Task: estimate the r2SCAN+U+rVV10 result for ZrCoBr6 (C2/c).
Answer: root-mean-square displacement of cobalt atoms along a at 298 K 0.143 Å, rms displacement of Co along the b axis at 298 K 0.133 Å, u_rms of Co along c at 298 K 0.151 Å, root-mean-square displacement of zirconium atoms along a at 298 K 0.126 Å, rms displacement of Zr along the b axis at 298 K 0.124 Å and u_rms of Zr along c at 298 K 0.148 Å

Q: What does DFT (r2SCAN) give for beta-calcium tetraborate?
A: The root-mean-square displacement of oxygen atoms along a at 298 K is 0.062 Å, the rms displacement of O along the b axis at 298 K is 0.065 Å and the u_rms of O along c at 298 K is 0.062 Å.

Q: What does DFT (r2SCAN) give for Rh2CrTe4 (C2/m)?
A: The root-mean-square displacement of chromium atoms along a at 298 K is 0.088 Å, the rms displacement of Cr along the b axis at 298 K is 0.097 Å, the u_rms of Cr along c at 298 K is 0.100 Å, the root-mean-square displacement of rhodium atoms along a at 298 K is 0.089 Å, the rms displacement of Rh along the b axis at 298 K is 0.079 Å and the u_rms of Rh along c at 298 K is 0.076 Å.

Q: What does DFT (r2SCAN) give for Bi2Ir2NbSc (Pmn2_1)?
A: The root-mean-square displacement of iridium atoms along a at 298 K is 0.066 Å, the rms displacement of Ir along the b axis at 298 K is 0.066 Å, the u_rms of Ir along c at 298 K is 0.065 Å, the root-mean-square displacement of bismuth atoms along a at 298 K is 0.067 Å, the rms displacement of Bi along the b axis at 298 K is 0.068 Å and the u_rms of Bi along c at 298 K is 0.066 Å.

Q: What does r2SCAN+U give for Fe2MgCu3O8 (R-3m)?
A: The u_rms of O along c at 298 K is 0.076 Å and the rms thermal displacement of O atoms normal to the c axis at 298 K is 0.082 Å.

Task: estimate the DFT (r2SCAN) result for Ta12O29 (C2/m).
Answer: root-mean-square displacement of tantalum atoms along a at 298 K 0.060 Å, rms displacement of Ta along the b axis at 298 K 0.056 Å, u_rms of Ta along c at 298 K 0.060 Å, root-mean-square displacement of oxygen atoms along a at 298 K 0.087 Å, rms displacement of O along the b axis at 298 K 0.088 Å and u_rms of O along c at 298 K 0.087 Å

Task: estimate the DFT (r2SCAN) result for SnAgLa3S7 (P6_3).
Answer: u_rms of S along c at 298 K 0.100 Å and rms thermal displacement of S atoms normal to the c axis at 298 K 0.096 Å

Task: estimate the DFT (r2SCAN) result for potassium hexafluoroarsenate(V) (KAsF6) (R-3).
Answer: u_rms of K along c at 298 K 0.150 Å, rms thermal displacement of K atoms normal to the c axis at 298 K 0.168 Å, u_rms of As along c at 298 K 0.130 Å, rms thermal displacement of As atoms normal to the c axis at 298 K 0.121 Å, u_rms of F along c at 298 K 0.179 Å and rms thermal displacement of F atoms normal to the c axis at 298 K 0.162 Å

Q: What does DFT (r2SCAN) give for Al2Fe3Si3 (P-1)?
A: The root-mean-square displacement of silicon atoms along a at 298 K is 0.062 Å, the rms displacement of Si along the b axis at 298 K is 0.065 Å and the u_rms of Si along c at 298 K is 0.063 Å.

Task: estimate the r2SCAN+rVV10 result for koettigite (Zn3(AsO4)2·8H2O).
Answer: root-mean-square displacement of zinc atoms along a at 298 K 0.095 Å, rms displacement of Zn along the b axis at 298 K 0.097 Å, u_rms of Zn along c at 298 K 0.091 Å, root-mean-square displacement of hydrogen atoms along a at 298 K 0.173 Å, rms displacement of H along the b axis at 298 K 0.167 Å and u_rms of H along c at 298 K 0.151 Å

Task: estimate the r2SCAN+rVV10 result for BiMg2BaSb (P3m1).
Answer: u_rms of Ba along c at 298 K 0.106 Å, rms thermal displacement of Ba atoms normal to the c axis at 298 K 0.107 Å, u_rms of Mg along c at 298 K 0.111 Å, rms thermal displacement of Mg atoms normal to the c axis at 298 K 0.116 Å, u_rms of Bi along c at 298 K 0.098 Å and rms thermal displacement of Bi atoms normal to the c axis at 298 K 0.103 Å

Task: estimate the r2SCAN+rVV10 result for Sr6TeSe3S2 (C2/m).
Answer: root-mean-square displacement of strontium atoms along a at 298 K 0.098 Å, rms displacement of Sr along the b axis at 298 K 0.097 Å, u_rms of Sr along c at 298 K 0.098 Å, root-mean-square displacement of tellurium atoms along a at 298 K 0.093 Å, rms displacement of Te along the b axis at 298 K 0.092 Å and u_rms of Te along c at 298 K 0.090 Å

Q: What does DFT (r2SCAN) give for ZrCaGeO5 (P-1)?
A: The root-mean-square displacement of germanium atoms along a at 298 K is 0.065 Å, the rms displacement of Ge along the b axis at 298 K is 0.061 Å, the u_rms of Ge along c at 298 K is 0.075 Å, the root-mean-square displacement of oxygen atoms along a at 298 K is 0.086 Å, the rms displacement of O along the b axis at 298 K is 0.086 Å and the u_rms of O along c at 298 K is 0.095 Å.

Q: What does DFT (r2SCAN) give for Ca10(PO4)6S (P-3)?
A: The u_rms of S along c at 298 K is 0.114 Å and the rms thermal displacement of S atoms normal to the c axis at 298 K is 0.086 Å.

Task: estimate the DFT (r2SCAN) result for BaYF5 (C2/c).
Answer: root-mean-square displacement of fluorine atoms along a at 298 K 0.106 Å, rms displacement of F along the b axis at 298 K 0.110 Å and u_rms of F along c at 298 K 0.115 Å

Task: estimate the DFT (r2SCAN) result for kilchoanite (tricalcium disilicate).
Answer: root-mean-square displacement of oxygen atoms along a at 298 K 0.093 Å, rms displacement of O along the b axis at 298 K 0.084 Å and u_rms of O along c at 298 K 0.089 Å

Task: estimate the DFT (r2SCAN) result for K4P2S6·4H2O (P2_1/c).
Answer: root-mean-square displacement of phosphorus atoms along a at 298 K 0.126 Å, rms displacement of P along the b axis at 298 K 0.125 Å, u_rms of P along c at 298 K 0.120 Å, root-mean-square displacement of oxygen atoms along a at 298 K 0.162 Å, rms displacement of O along the b axis at 298 K 0.190 Å and u_rms of O along c at 298 K 0.159 Å

Task: estimate the r2SCAN+rVV10 result for CdBaS2 (Pnma).
Answer: root-mean-square displacement of barium atoms along a at 298 K 0.110 Å, rms displacement of Ba along the b axis at 298 K 0.093 Å, u_rms of Ba along c at 298 K 0.109 Å, root-mean-square displacement of cadmium atoms along a at 298 K 0.192 Å, rms displacement of Cd along the b axis at 298 K 0.113 Å and u_rms of Cd along c at 298 K 0.167 Å

Q: What does r2SCAN+rVV10 give for BaB2Se4 (Cc)?
A: The root-mean-square displacement of barium atoms along a at 298 K is 0.160 Å, the rms displacement of Ba along the b axis at 298 K is 0.132 Å, the u_rms of Ba along c at 298 K is 0.124 Å, the root-mean-square displacement of boron atoms along a at 298 K is 0.118 Å, the rms displacement of B along the b axis at 298 K is 0.115 Å and the u_rms of B along c at 298 K is 0.100 Å.

Q: What does r2SCAN+rVV10 give for ZnCa2SbAs (P2_1/m)?
A: The root-mean-square displacement of calcium atoms along a at 298 K is 0.136 Å, the rms displacement of Ca along the b axis at 298 K is 0.109 Å, the u_rms of Ca along c at 298 K is 0.120 Å, the root-mean-square displacement of zinc atoms along a at 298 K is 0.115 Å, the rms displacement of Zn along the b axis at 298 K is 0.117 Å and the u_rms of Zn along c at 298 K is 0.145 Å.

Task: estimate the r2SCAN+rVV10 result for potassium tetraselenoantimonate (K3SbSe4) (R3c).
Answer: u_rms of K along c at 298 K 0.217 Å, rms thermal displacement of K atoms normal to the c axis at 298 K 0.196 Å, u_rms of Sb along c at 298 K 0.134 Å, rms thermal displacement of Sb atoms normal to the c axis at 298 K 0.136 Å, u_rms of Se along c at 298 K 0.162 Å and rms thermal displacement of Se atoms normal to the c axis at 298 K 0.163 Å

Q: What does DFT (r2SCAN) give for CaBa2C6O6N6 (R-3)?
A: The u_rms of Ba along c at 298 K is 0.123 Å, the rms thermal displacement of Ba atoms normal to the c axis at 298 K is 0.087 Å, the u_rms of Ca along c at 298 K is 0.103 Å, the rms thermal displacement of Ca atoms normal to the c axis at 298 K is 0.097 Å, the u_rms of C along c at 298 K is 0.114 Å and the rms thermal displacement of C atoms normal to the c axis at 298 K is 0.082 Å.

Task: estimate the DFT (r2SCAN) result for CaTiB2O6 (R-3).
Answer: u_rms of O along c at 298 K 0.095 Å and rms thermal displacement of O atoms normal to the c axis at 298 K 0.076 Å

Q: What does DFT (r2SCAN) give for Sr3CaPtO6 (R-3c)?
A: The u_rms of O along c at 298 K is 0.076 Å and the rms thermal displacement of O atoms normal to the c axis at 298 K is 0.084 Å.

Q: What does r2SCAN+U give for CoMgF4 (I4_1md)?
A: The u_rms of Mg along c at 298 K is 0.073 Å, the rms thermal displacement of Mg atoms normal to the c axis at 298 K is 0.083 Å, the u_rms of Co along c at 298 K is 0.069 Å, the rms thermal displacement of Co atoms normal to the c axis at 298 K is 0.081 Å, the u_rms of F along c at 298 K is 0.086 Å and the rms thermal displacement of F atoms normal to the c axis at 298 K is 0.105 Å.

Q: What does DFT (r2SCAN) give for Zn3Rb2S4 (Ibam)?
A: The root-mean-square displacement of sulfur atoms along a at 298 K is 0.111 Å, the rms displacement of S along the b axis at 298 K is 0.111 Å and the u_rms of S along c at 298 K is 0.114 Å.

Task: estimate the r2SCAN+U result for MgMn2P2O8 (P-1).
Answer: root-mean-square displacement of phosphorus atoms along a at 298 K 0.070 Å, rms displacement of P along the b axis at 298 K 0.075 Å, u_rms of P along c at 298 K 0.075 Å, root-mean-square displacement of oxygen atoms along a at 298 K 0.092 Å, rms displacement of O along the b axis at 298 K 0.093 Å and u_rms of O along c at 298 K 0.095 Å

Task: estimate the r2SCAN+U result for NbCo3Ba4O12 (P1).
Answer: root-mean-square displacement of barium atoms along a at 298 K 0.074 Å, rms displacement of Ba along the b axis at 298 K 0.074 Å, u_rms of Ba along c at 298 K 0.084 Å, root-mean-square displacement of cobalt atoms along a at 298 K 0.058 Å, rms displacement of Co along the b axis at 298 K 0.058 Å and u_rms of Co along c at 298 K 0.054 Å

Q: What does DFT (r2SCAN) give for GdLi3Sb2 (P-3m1)?
A: The u_rms of Li along c at 298 K is 0.153 Å, the rms thermal displacement of Li atoms normal to the c axis at 298 K is 0.137 Å, the u_rms of Gd along c at 298 K is 0.087 Å, the rms thermal displacement of Gd atoms normal to the c axis at 298 K is 0.092 Å, the u_rms of Sb along c at 298 K is 0.094 Å and the rms thermal displacement of Sb atoms normal to the c axis at 298 K is 0.088 Å.

Task: estimate the DFT (r2SCAN) result for Sm2SiO4Se (Pbcm).
Answer: root-mean-square displacement of samarium atoms along a at 298 K 0.071 Å, rms displacement of Sm along the b axis at 298 K 0.071 Å, u_rms of Sm along c at 298 K 0.083 Å, root-mean-square displacement of silicon atoms along a at 298 K 0.058 Å, rms displacement of Si along the b axis at 298 K 0.063 Å and u_rms of Si along c at 298 K 0.062 Å

Q: What does DFT (r2SCAN) give for Ga2FeZr6 (P-62m)?
A: The u_rms of Zr along c at 298 K is 0.087 Å, the rms thermal displacement of Zr atoms normal to the c axis at 298 K is 0.081 Å, the u_rms of Fe along c at 298 K is 0.082 Å, the rms thermal displacement of Fe atoms normal to the c axis at 298 K is 0.095 Å, the u_rms of Ga along c at 298 K is 0.119 Å and the rms thermal displacement of Ga atoms normal to the c axis at 298 K is 0.080 Å.

Q: What does DFT (r2SCAN) give for double perovskite BiYSr2O6?
A: The root-mean-square displacement of strontium atoms along a at 298 K is 0.087 Å, the rms displacement of Sr along the b axis at 298 K is 0.086 Å, the u_rms of Sr along c at 298 K is 0.089 Å, the root-mean-square displacement of yttrium atoms along a at 298 K is 0.065 Å, the rms displacement of Y along the b axis at 298 K is 0.063 Å and the u_rms of Y along c at 298 K is 0.065 Å.